Task: estimate the r2SCAN+D3(BJ) result for monoclinic ordered Hf<sub>0.5</sub>Zr<sub>0.5</sub>STe [#12].
Answer: mean interlayer distance 6.625 Å

Q: What does r2SCAN+D3(BJ)+SOC give for a neutral tantalum-on-hafnium antisite defect (Ta<sub>Hf</sub>) (site 2 of 2) in trigonal C<sub>6</sub>Hf<sub>3</sub>NbTa<sub>2</sub> [#164] (relative to the pure elements, supercell of 36 atoms) (remark: doubtful: it includes the strain energy of another functional's geometry)?
A: The defect formation enthalpy ΔH<sub>f</sub> is 0.97 eV.

Task: estimate the DFT (PBEsol) result for monoclinic Re<sub>4</sub>Ta<sub>2</sub>W [#12].
Answer: mean density of states in a window of roughly ±0.4 eV centred on E<sub>F</sub> 0.665 states/eV per atom and formation energy referenced to the C2/m phases of Ta<sub>2</sub>W<sub>5</sub> and Ta<sub>2</sub>Re<sub>5</sub> -28.54 meV atom⁻¹

Task: estimate the r2SCAN+SOC result for the (11-20) surface plane of hexagonal AsBaGe [#187] (9.2 Å thick layer) (remark: doubtful: it includes the strain energy of another functional's geometry).
Answer: surface formation energy 0.33 J m-2